{"formula": "ordered K0.75Rb0.25F", "sg": "No. 65", "xc": "r2SCAN+D4", "remark": "without LO-TO splitting", "top optical phonon [cm⁻¹]": 272}
{"formula": "MnAlF5", "sg": "No. 71", "case": "under biaxial strain of +2.4% in the (100) plane, other dimensions fixed", "xc": "DFT-LDA", "largest spin moment on one atom [μB]": 4.571, "experiment": "unstrained MnAlF5 (phase not stated): ordered moment 4.05 μB (for Mn, 1.2 K)"}